Relaxed structures from a DFT study of these cases:
- the reaction La(acnac)* + F* + Hacnac(g) → La(acnac)2* + HF(g) (acnac = 4-iminopent-2-en-2-olate) at a top La atom (originally bonded to 9 F) on LaF3(0001)
- the reaction La(acnac)2* + F* → La vacancy + LaF(acnac)2(g) (acnac = 4-iminopent-2-en-2-olate) at a top La atom (originally bonded to 9 F) on LaF3(0001)
- the reaction La* + 3 F* → La vacancy + LaF3(g) at a top La atom (originally bonded to 9 F) on LaF3(0001)
- the reaction La* + 3 F* + 2 Hacnac(g) → La vacancy + LaF(acnac)2(g) + 2 HF(g) (acnac = 4-iminopent-2-en-2-olate) at a top La atom (originally bonded to 9 F) on LaF3(0001)
- the etch reaction LaF3(s) + 2 Hacnac(g) → LaF(acnac)2(g) + 2 HF(g) (acnac = 4-iminopent-2-en-2-olate) of bulk LaF3 (P-3c1)
- a top La atom (originally bonded to 9 F) carrying 1 acnac (the surface has 1 F fewer; acnac = 4-iminopent-2-en-2-olate) on LaF3(0001)
- a top La atom (originally bonded to 9 F) carrying 2 acnac (the surface has 2 F fewer; acnac = 4-iminopent-2-en-2-olate) on LaF3(0001)

They can include metastable forms and reference structures, such as a clean host or a free molecule. Learned potentials proposed many of the starting structures, and made any amorphous part.

A slab (C10F79H16La27N2O2), relaxed in r2SCAN+rVV10 with the first 24 atoms held:
136
Lattice="12.3864 0 0 6.1932 10.727 0 0 0 30" pbc="T T F"
F 9.851 0.834 6.003
F 6.738 0.966 6.004
F 1.99 1.778 6.003
F 3.66 4.408 6.004
F 12.938 4.535 6
F 8.18 5.353 6.004
F 9.845 7.982 6
F 6.738 8.114 6.003
F 14.376 8.937 6
F 10.323 3.577 6.57
F 16.513 7.152 6.57
F 10.322 10.725 6.57
F 0 0 7.025
F 6.193 3.575 7.03
F 12.386 7.151 7.018
La 8.314 2.275 7.205
La 4.007 2.389 7.205
La 12.455 2.486 7.204
La 14.505 5.848 7.205
La 10.198 5.968 7.205
La 6.259 6.062 7.205
La 8.312 9.424 7.204
La 16.392 9.543 7.204
La 12.455 9.638 7.205
F 14.453 3.582 8.034
F 8.251 7.148 8.039
F 14.454 10.724 8.046
F 2.295 0.939 8.414
F 5.852 1.114 8.426
F 10.434 1.544 8.408
F 8.512 4.509 8.405
F 12.027 4.685 8.412
F 4.23 5.103 8.408
F 14.692 8.076 8.38
F 5.86 8.268 8.378
F 10.413 8.67 8.409
F 8.041 2.26 9.595
F 12.637 2.314 9.607
F 4.076 2.648 9.615
F 6.421 5.838 9.598
F 14.214 5.816 9.606
F 10.315 6.214 9.616
F 8.05 9.407 9.629
F 12.597 9.356 9.595
F 16.534 9.787 9.576
F 4.144 0.006 10.291
F 16.51 7.146 10.283
F 10.306 3.569 10.416
La 2.121 1.188 10.848
La 10.306 1.204 10.82
La 12.35 4.745 10.847
La 4.13 4.804 10.829
La 8.284 4.772 10.822
La 6.142 8.337 10.781
La 14.473 8.301 10.789
La 6.171 1.171 10.871
La 10.34 8.395 10.871
F 0.025 0.025 11.01
F 14.437 10.683 11.033
F 6.171 3.571 11.053
F 12.381 7.135 11.125
F 8.241 7.189 11.08
F 2.087 3.585 11.209
F 16.411 9.243 12.024
F 4.09 1.988 12.091
F 8.487 2.319 12.071
F 12.211 2.617 12.069
F 10.226 5.704 12.096
F 14.795 6.062 12.053
F 5.894 6.196 12.059
F 8.717 9.758 12.15
F 12.109 9.801 12.08
F 7.643 4.509 13.11
F 6.355 8.97 13.102
F 10.767 0.876 13.164
F 14.025 8.205 13.153
F 4.18 4.482 13.337
F 12.576 5.039 13.307
F 6.245 1.422 13.426
F 10.592 8.12 13.367
F 1.859 1.291 13.463
F 10.204 3.608 13.723
F 8.144 7.053 13.84
F 4.216 7.254 13.764
F 8.446 0.019 14.063
F 10.424 10.603 14.287
La 6.131 5.891 14.447
La 14.578 6.117 14.436
La 16.706 9.547 14.407
La 8.197 2.479 14.472
La 12.2 2.485 14.455
La 10.33 5.961 14.51
La 8.286 9.413 14.512
La 12.585 9.577 14.538
La 3.99 2.257 14.562
F 14.366 3.657 14.834
F 0.059 0.09 15.139
F 6.034 3.552 15.089
F 12.453 7.121 15.112
F 8.414 4.825 15.522
F 6.199 8.099 15.51
F 14.9 8.41 15.54
F 10.176 1.64 15.59
F 11.675 4.384 15.765
F 4.1 5.648 15.784
F 9.524 7.856 15.848
O 6.846 0.906 16.038
O 2.635 0.678 16.119
H 11.119 8.462 16.934
N 11.706 9.291 16.894
N 4.033 2.997 16.974
H 4.506 3.896 17.021
H 7.162 3.268 17.235
C 6.882 1.143 17.321
H 6.915 9.96 17.286
C 2.401 0.565 17.39
H 8.658 2.337 17.437
H 8.468 9.164 17.561
C 7.602 2.398 17.729
C 7.867 10.045 17.814
C 3.543 2.66 18.13
C 11.804 9.858 18.06
C 6.324 0.342 18.286
C 2.78 1.48 18.348
H 7.567 2.56 18.805
H 7.674 10.023 18.885
H 10.653 8.306 19.023
H 4.245 4.47 19.07
H 6.399 0.681 19.311
C 3.804 3.512 19.345
C 11.149 9.245 19.269
H 2.48 1.275 19.367
H 10.414 9.938 19.684
H 2.882 3.689 19.902
H 4.491 2.99 20.016
H 11.893 9.058 20.047

A slab (C10F79H16La27N2O2), relaxed in r2SCAN+rVV10 with the first 24 atoms held:
136
Lattice="12.3864 0 0 6.1932 10.727 0 0 0 30" pbc="T T F"
F 9.851 0.834 6.003
F 6.738 0.966 6.004
F 1.99 1.778 6.003
F 3.66 4.408 6.004
F 12.938 4.535 6
F 8.18 5.353 6.004
F 9.845 7.982 6
F 6.738 8.114 6.003
F 14.376 8.937 6
F 10.323 3.577 6.57
F 16.513 7.152 6.57
F 10.322 10.725 6.57
F 0 0 7.025
F 6.193 3.575 7.03
F 12.386 7.151 7.018
La 8.314 2.275 7.205
La 4.007 2.389 7.205
La 12.455 2.486 7.204
La 14.505 5.848 7.205
La 10.198 5.968 7.205
La 6.259 6.062 7.205
La 8.312 9.424 7.204
La 16.392 9.543 7.204
La 12.455 9.638 7.205
F 14.453 3.582 8.035
F 8.251 7.148 8.039
F 14.454 10.724 8.046
F 2.295 0.939 8.414
F 5.852 1.114 8.426
F 10.433 1.544 8.408
F 8.513 4.509 8.406
F 12.027 4.684 8.412
F 4.23 5.104 8.408
F 14.692 8.076 8.379
F 5.86 8.268 8.379
F 10.412 8.671 8.41
F 8.042 2.261 9.595
F 12.636 2.313 9.607
F 4.077 2.647 9.615
F 6.421 5.837 9.599
F 14.214 5.816 9.607
F 10.316 6.214 9.617
F 8.05 9.407 9.63
F 12.596 9.355 9.595
F 16.533 9.787 9.576
F 4.144 0.006 10.292
F 16.51 7.145 10.284
F 10.307 3.569 10.418
La 2.121 1.188 10.848
La 10.306 1.204 10.819
La 12.351 4.745 10.848
La 4.13 4.804 10.83
La 8.284 4.773 10.822
La 6.142 8.337 10.781
La 14.473 8.302 10.789
La 6.171 1.171 10.871
La 10.34 8.395 10.871
F 0.025 0.025 11.01
F 14.436 10.683 11.032
F 6.171 3.57 11.055
F 12.381 7.134 11.126
F 8.241 7.189 11.081
F 2.087 3.585 11.208
F 16.409 9.243 12.026
F 4.089 1.988 12.09
F 8.486 2.318 12.072
F 12.213 2.618 12.069
F 10.226 5.704 12.097
F 14.796 6.06 12.053
F 5.893 6.198 12.06
F 12.108 9.802 12.081
F 8.718 9.758 12.15
F 7.642 4.509 13.111
F 6.354 8.971 13.102
F 10.771 0.876 13.162
F 14.023 8.202 13.152
F 4.183 4.482 13.338
F 12.575 5.039 13.307
F 6.244 1.423 13.428
F 10.592 8.12 13.368
F 1.859 1.289 13.464
F 10.204 3.607 13.725
F 8.144 7.052 13.841
F 4.214 7.255 13.767
F 8.446 0.019 14.056
F 10.424 10.603 14.289
La 6.131 5.892 14.448
La 14.577 6.117 14.436
La 16.705 9.55 14.408
La 8.197 2.479 14.472
La 12.2 2.483 14.454
La 10.329 5.961 14.511
La 8.286 9.414 14.511
La 12.587 9.576 14.538
La 3.99 2.256 14.563
F 14.366 3.656 14.834
F 0.059 0.09 15.141
F 6.033 3.552 15.093
F 12.452 7.119 15.115
F 8.415 4.826 15.523
F 6.199 8.098 15.51
F 14.895 8.418 15.54
F 10.175 1.632 15.588
F 11.674 4.381 15.766
F 4.097 5.647 15.786
F 9.522 7.855 15.85
O 6.853 0.904 16.039
O 2.634 0.676 16.119
H 11.108 8.469 16.932
N 11.701 9.294 16.893
N 4.033 2.994 16.974
H 4.506 3.893 17.021
H 7.172 3.265 17.238
C 6.888 1.14 17.321
H 6.909 9.965 17.286
C 2.399 0.564 17.39
H 8.667 2.331 17.437
H 8.46 9.162 17.556
C 7.611 2.393 17.731
C 7.862 10.045 17.813
C 3.542 2.657 18.131
C 11.802 9.86 18.059
C 6.328 0.34 18.285
C 2.779 1.478 18.348
H 7.578 2.554 18.806
H 7.671 10.022 18.884
H 10.629 8.322 19.017
H 4.248 4.466 19.071
H 6.404 0.679 19.311
C 3.801 3.51 19.345
C 11.149 9.246 19.269
H 2.478 1.273 19.367
H 10.437 9.95 19.704
H 2.879 3.692 19.899
H 4.484 2.986 20.019
H 11.901 9.031 20.033

A slab (C10F79H16La27N2O2), relaxed in r2SCAN+rVV10 with the first 24 atoms held:
136
Lattice="12.3864 0 0 6.1932 10.727 0 0 0 30" pbc="T T F"
F 9.851 0.834 6.003
F 6.738 0.966 6.004
F 1.99 1.778 6.003
F 3.66 4.408 6.004
F 12.938 4.535 6
F 8.18 5.353 6.004
F 9.845 7.982 6
F 6.738 8.114 6.003
F 14.376 8.937 6
F 10.323 3.577 6.57
F 16.513 7.152 6.57
F 10.322 10.725 6.57
F 0 0 7.025
F 6.193 3.575 7.03
F 12.386 7.151 7.018
La 8.314 2.275 7.205
La 4.007 2.389 7.205
La 12.455 2.486 7.204
La 14.505 5.848 7.205
La 10.198 5.968 7.205
La 6.259 6.062 7.205
La 8.312 9.424 7.204
La 16.392 9.543 7.204
La 12.455 9.638 7.205
F 14.453 3.582 8.035
F 8.251 7.148 8.039
F 14.453 10.724 8.046
F 2.295 0.939 8.415
F 5.852 1.114 8.427
F 10.433 1.545 8.408
F 8.513 4.51 8.405
F 12.027 4.684 8.412
F 4.229 5.103 8.409
F 14.692 8.076 8.379
F 5.86 8.268 8.38
F 10.412 8.671 8.41
F 8.04 2.262 9.595
F 12.636 2.312 9.607
F 4.078 2.647 9.615
F 6.421 5.837 9.599
F 14.214 5.816 9.607
F 10.316 6.214 9.617
F 8.05 9.407 9.63
F 12.596 9.355 9.595
F 16.533 9.786 9.576
F 4.144 0.006 10.292
F 16.51 7.145 10.286
F 10.307 3.569 10.419
La 2.12 1.188 10.848
La 10.306 1.204 10.819
La 12.351 4.745 10.848
La 4.13 4.803 10.83
La 8.284 4.773 10.822
La 6.141 8.337 10.782
La 14.473 8.301 10.789
La 6.171 1.172 10.871
La 10.34 8.394 10.871
F 0.025 0.025 11.011
F 14.436 10.683 11.029
F 6.171 3.571 11.056
F 12.38 7.135 11.126
F 8.241 7.189 11.081
F 2.087 3.584 11.208
F 16.409 9.243 12.027
F 4.088 1.987 12.091
F 8.486 2.318 12.07
F 12.214 2.616 12.069
F 10.226 5.705 12.097
F 14.796 6.059 12.053
F 5.893 6.197 12.062
F 12.108 9.802 12.08
F 8.718 9.758 12.15
F 7.643 4.509 13.111
F 6.353 8.973 13.103
F 10.77 0.878 13.163
F 14.023 8.201 13.152
F 4.183 4.481 13.338
F 12.576 5.039 13.306
F 6.243 1.423 13.43
F 10.592 8.12 13.368
F 1.859 1.287 13.465
F 10.206 3.608 13.723
F 8.142 7.052 13.842
F 4.214 7.255 13.768
F 8.446 0.017 14.045
F 10.424 10.603 14.291
La 6.13 5.89 14.448
La 14.577 6.116 14.436
La 16.701 9.55 14.411
La 8.2 2.479 14.47
La 12.2 2.483 14.454
La 10.329 5.962 14.51
La 8.285 9.414 14.51
La 12.587 9.575 14.536
La 3.99 2.256 14.563
F 14.366 3.656 14.834
F 0.057 0.09 15.143
F 6.035 3.549 15.095
F 12.452 7.119 15.115
F 8.416 4.826 15.524
F 6.195 8.097 15.511
F 14.894 8.414 15.54
F 10.175 1.634 15.587
F 11.674 4.382 15.765
F 4.096 5.645 15.786
F 9.521 7.857 15.849
O 6.883 0.89 16.04
O 2.632 0.678 16.119
H 11.105 8.473 16.93
N 11.702 9.295 16.891
N 4.033 2.994 16.974
H 4.503 3.895 17.021
H 7.182 3.256 17.239
C 6.909 1.131 17.321
H 6.913 9.96 17.285
C 2.4 0.564 17.39
H 8.682 2.331 17.434
H 8.466 9.162 17.558
C 7.628 2.387 17.731
C 7.866 10.043 17.813
C 3.541 2.658 18.131
C 11.808 9.86 18.057
C 6.341 0.336 18.284
C 2.78 1.477 18.348
H 7.595 2.547 18.806
H 7.673 10.02 18.884
H 10.636 8.322 19.017
H 4.236 4.471 19.068
H 6.413 0.677 19.309
C 3.797 3.513 19.344
C 11.151 9.249 19.267
H 2.479 1.272 19.368
H 10.432 9.953 19.694
H 2.876 3.688 19.901
H 4.487 2.993 20.016
H 11.898 9.043 20.037

A slab (C10F79H16La27N2O2), relaxed in r2SCAN+rVV10 with the first 24 atoms held:
136
Lattice="12.3864 0 0 6.1932 10.727 0 0 0 30" pbc="T T F"
F 9.851 0.834 6.003
F 6.738 0.966 6.004
F 1.99 1.778 6.003
F 3.66 4.408 6.004
F 12.938 4.535 6
F 8.18 5.353 6.004
F 9.845 7.982 6
F 6.738 8.114 6.003
F 14.376 8.937 6
F 10.323 3.577 6.57
F 16.513 7.152 6.57
F 10.322 10.725 6.57
F 0 0 7.025
F 6.193 3.575 7.03
F 12.386 7.151 7.018
La 8.314 2.275 7.205
La 4.007 2.389 7.205
La 12.455 2.486 7.204
La 14.505 5.848 7.205
La 10.198 5.968 7.205
La 6.259 6.062 7.205
La 8.312 9.424 7.204
La 16.392 9.543 7.204
La 12.455 9.638 7.205
F 2.067 3.576 8.022
F 8.254 7.151 8.028
F 14.453 10.725 8.029
F 2.282 0.917 8.425
F 5.839 1.14 8.428
F 10.455 1.53 8.415
F 8.493 4.484 8.409
F 12.029 4.709 8.405
F 4.257 5.104 8.409
F 14.672 8.066 8.406
F 5.839 8.288 8.395
F 10.454 8.671 8.391
F 8.074 2.178 9.615
F 12.663 2.34 9.609
F 4.03 2.656 9.621
F 14.263 5.748 9.594
F 6.463 5.896 9.592
F 10.241 6.215 9.599
F 8.077 9.325 9.608
F 12.648 9.468 9.614
F 16.444 9.799 9.597
F 4.129 0.018 10.304
F 16.509 7.154 10.332
F 10.325 3.56 10.373
La 10.302 1.216 10.843
La 12.369 4.729 10.833
La 4.104 4.8 10.831
La 8.303 4.77 10.833
La 6.171 8.305 10.796
La 10.315 8.395 10.821
La 14.486 8.353 10.832
La 6.165 1.147 10.893
La 2.123 1.221 10.868
F 6.185 3.575 11.039
F 12.391 7.151 11.015
F 6.216 10.723 11.022
F 8.252 7.167 11.246
F 2.074 3.586 11.288
F 14.45 10.72 11.275
F 10.363 5.656 12.04
F 5.919 6.073 12.02
F 14.682 6.14 12.024
F 16.558 9.268 12.032
F 4.16 2.026 12.099
F 8.465 2.537 12.071
F 12.173 2.474 12.059
F 12.048 9.682 12.085
F 8.582 9.792 12.065
F 12.638 4.89 13.249
F 8.028 4.962 13.234
F 10.211 8.027 13.203
F 6.477 8.482 13.219
F 14.194 8.487 13.248
F 10.369 0.922 13.265
F 4.061 4.481 13.275
F 1.89 1.324 13.429
F 6.445 1.297 13.369
F 4.147 7.169 13.597
F 10.302 3.58 13.651
F 4.216 0.028 13.999
La 10.298 5.868 14.445
La 14.57 6.024 14.405
La 6.102 6.051 14.401
La 16.555 9.418 14.431
La 8.388 9.524 14.427
La 8.342 2.433 14.476
La 12.25 2.467 14.457
La 4.103 2.328 14.613
La 12.389 9.57 14.621
F 6.176 3.648 14.779
F 12.411 7.102 14.841
F 0.016 0.005 14.906
F 14.395 3.609 14.891
F 8.203 7.121 14.914
F 14.573 10.708 14.853
F 15.028 8.011 15.638
F 10.245 8.659 15.622
F 10.313 1.836 15.712
F 8.761 4.486 15.668
F 11.804 4.477 15.691
F 4.169 5.488 15.685
F 5.702 8.069 15.665
O 2.655 0.707 16.033
O 6.178 1.033 16.04
N 3.893 3.062 17.036
H 6.476 3.401 17.019
H 4.219 4.023 17.119
N 12.566 9.006 17.069
H 7.066 9.775 17.1
H 12.457 8.004 17.205
C 2.476 0.475 17.303
C 6.542 1.255 17.276
H 8.682 9.068 17.349
H 8.072 2.757 17.415
C 6.996 2.655 17.611
C 8.014 9.889 17.637
C 3.45 2.606 18.168
C 12.658 9.638 18.195
C 6.624 0.324 18.284
C 2.834 1.329 18.317
H 6.864 2.874 18.67
H 7.808 9.791 18.701
H 4.008 4.402 19.226
H 6.875 0.709 19.265
H 2.586 1.023 19.324
C 3.567 3.426 19.426
H 12.514 7.824 19.357
C 12.646 8.895 19.505
H 2.587 3.565 19.888
H 13.584 9.062 20.039
H 11.843 9.268 20.145
H 4.191 2.899 20.152

A molecule (C10FH16LaN2O2), relaxed in r2SCAN+rVV10:
32
C10FH16LaN2O2
La -1.01 -1.318 -0.436
F -2.27 -2.949 -0.982
O -1.333 -0.671 1.794
C -1.792 0.3 2.495
C -1.735 0.112 3.985
C -2.319 1.466 1.964
C -2.437 1.787 0.588
C -3.034 3.138 0.287
N -2.066 0.998 -0.394
H -2.296 -0.785 4.254
H -0.7 -0.06 4.285
H -2.133 0.964 4.531
H -2.673 2.211 2.664
H -2.436 3.927 0.748
H -3.093 3.324 -0.785
H -4.037 3.21 0.711
H -2.234 1.453 -1.288
O 0.341 -0.622 -2.221
C 1.568 -0.587 -2.589
C 1.827 0.022 -3.937
C 2.625 -1.067 -1.832
C 2.54 -1.665 -0.55
C 3.854 -2.078 0.062
N 1.419 -1.86 0.107
H 2.883 0.03 -4.2
H 1.444 1.045 -3.949
H 1.27 -0.534 -4.694
H 3.617 -0.979 -2.257
H 4.478 -1.198 0.235
H 3.713 -2.596 1.01
H 4.404 -2.73 -0.618
H 1.616 -2.29 1.008
